First-principles data

When an O atom (bonded to 1 In and 2 Ga; 2.93 Å from the defect) at an O vacancy holding one H (charge -1; as H on metal; the missing O was bonded to 1 In and 3 Zn; nearest metals Zn at 1.7 Å, Zn at 1.9 Å, Zn at 2.6 Å, In at 3.1 Å and Ga at 3.3 Å) in InGaZnO₄ in the amorphous state is calculated with r²SCAN (remark: such values missed their lab check; a learned potential made the glass; metals trap two of the electrons, and in HSE06 such forms are almost never as stable as charge +1), the quadrupole coupling C_Q of ¹⁷O is 5.73 MHz and the field-gradient asymmetry η is 0.20.

We ran HSE on H_P in zinc-blende aluminum phosphide (remark: a further charge may be stable) and found that its highest stable charge is 2 e.

When the fcc Cu(111) / 6 atomic planes of Ta-terminated anti-CdI2-type Ta2N(0001) / fcc Cu(111) junction (listed from the bottom up, matched at 13:9:13 surface cells, strained by up to 0.8%, each crystal's close-packed rows turned from the last one's by 14° then 14°, the two leads aligned) is calculated with r²SCAN (remark: this method missed its lab check; an idealized interface), the work of adhesion (between the Ta2N and the upper Cu) is 3.95 J/m².

When the removal of one surface atom as Cu(g) on Cu(110) slab, initially bare, with H surface coverage of 2.8 atoms per square nanometre (0.72 nm² cell) is calculated with rev-vdW-DF2//r²SCAN+rVV10 (remark: not checked against measurements; an upper bound), the removal energy (at the easiest site found, with any ligands taken from the surface) is 3.91 eV.

We ran RPBE//rev-vdW-DF2 on the reaction cyclo[CH(O)CHCHCHCHCH]* → cyclo[CCHCHCH(O)CHCH]* + H* on Mo(110) and found that its activation barrier from the adsorbed reactant is 1.13 eV.

When Si substituting for Ni at the Σ7 (321)[-111] symmetric tilt grain boundary in CsCl-type NiAl (one solute atom per 0.92 nm²) is calculated with GGA-PBEsol (remark: not checked against measurements), the segregation energy from a substitutional site in bulk NiAl (negative if bound) (most stable site) is -1.28 eV.

When the reaction Al-O + NH3 → Al-NH2 + H-O of one molecule with one Al-O bond in Al₂O₃ in the amorphous state (at one 1.82 Å bond picked as typical, with the attacked Al bonded to 5 O, and the leaving O to 3 Al at angles of 118° and 132° to the bond) is calculated with r²SCAN+rVV10 (remark: a learned potential made the glass; other bonds change too; the attacked bond doesn't fully break), the zero-point correction to the transition-state energy (relative to the free gas and the empty glass) is 0.06 eV and the zero-point correction to the reaction energy (from the free gas and the empty glass) is 0.18 eV.

When t-ZrO₂:Er (P42/nmc) with 6.25% Er on the cation sublattice and 1.56% charge-compensating V_O on the O sublattice (clamped to the polar phase's (111) plane at 0% biaxial strain, in its own lowest orientation, one quasi-random Zr30Er2O63 cell) is calculated with r²SCAN (remark: not checked against measurements), the mean optical permittivity is 5.00.

We ran PBE0-D3(BJ)//ωB97X-D3(BJ) on gaseous SiH2Br2 (name: dibromosilane) and found that its adiabatic ionization energy is 10.16 eV.

When Moᵢ in monoclinic hafnia (charge +2, spin 1, about Ci symmetry, nucleus: Hf with 7 O at 2.03 to 2.23 Å, 3.83 Å from the atom with the most spin, mean of 2 alike) is calculated with r²SCAN on HSE06 geometries (remark: hardly checked against measurements for such a metal; the ground state is unsure; the isotropic part lacks core polarization), the isotropic ¹⁷⁷Hf hyperfine coupling a is 6.33 MHz and the axial ¹⁷⁷Hf hyperfine coupling b (A∥ = a + 2b) is 0.38 MHz.

We ran r²SCAN-D4/SMD//B3LYP-D4 on the aqueous oxidation of the Si-H bond of Si(SiH3)3-H (a cluster model of silicon) by H2O2 with H3O⁺ (3 further explicit waters, etchant at 1 mol/L, its parts already together, one-step oxidation) (remark: this method missed its lab check) and found that its Gibbs energy of the reactant complex relative to the separated reactants (25 °C) is 25.9 kJ/mol, its Gibbs energy of the transition state relative to the separated reactants (Si-O forms, H-O forms, Si-H breaks, O-O breaks and 2 H transfers, 25 °C) is 83.7 kJ/mol and its Gibbs energy of the product complex relative to the separated reactants (25 °C) is -383.7 kJ/mol.

When an O atom (bonded to 1 In and 2 Ga at 1.86 to 2.06 Å) in amorphous In-Ga-Zn oxide (In:Ga:Zn = 1:2:1) (defect-free, quenched sample 4) is calculated with HSE06 on r²SCAN geometries (remark: such values missed their lab check; a learned potential made the glass), the quadrupole coupling C_Q of ¹⁷O is 4.65 MHz.

When wurtzite GaN with Be on 12.5% of the cation sites and compensating vacancies on 4.17% of the N sites (stress-free, one quasi-random Ga42Be6N46 cell) is calculated with LDA (remark: the same calculation in HSE06 missed its lab check), the theoretical band gap (counting any defect levels) is 1.23 eV.

When 3C-SiC (F-43m) containing 1.8×10²¹ cm⁻³ of substitutional Ge_Si (3.7% of the Si sublattice) (periodic array of neutral dopants, at the undoped r2SCAN lattice, no spin-orbit coupling) is calculated with LAK on r²SCAN geometries (remark: not checked against measurements), the shift of the valence band edge on doping (aligned at the host's cores) is 0.019 eV, the spectral weight kept by the valence band edge is 98 %, the share of the valence band edge on Ge is 1.9 %, the shift of the conduction band edge on doping (aligned at the host's cores) is 0.024 eV, the spectral weight kept by the conduction band edge is 99 % and the share of the conduction band edge on Ge is 2.9 %.

We ran RPBE on r²SCAN geometries on chlorine on the nitrogen sublattice at the γ_us configuration for (110) slip by 1/2[1-10] in titanium nitride [Fm-3m] (remark: not checked against measurements) and found that its segregation energy (on the site nearest the fault plane, negative if bound) is -0.825 eV.

When the reaction Zr(OCH3)2* + 2 F* → Zr vacancy + ZrF2(OCH3)2(g) at a top Zr atom (originally bonded to already come out onto the surface, 6.4 Å from its site, and has 6 F) on fluorinated monoclinic ZrO2(-111), with 18.0 F per nm² (in a rebuilt form of the surface, 1.33 nm² cell) is calculated with ωB97M-V//r²SCAN+rVV10 (remark: not checked against measurements; includes a rearrangement of the surface; the surface has many rebuilt forms, and lower ones may exist; the surface is metastable, as it has a lower form), the desorption energy of the etch product is 3.39 eV.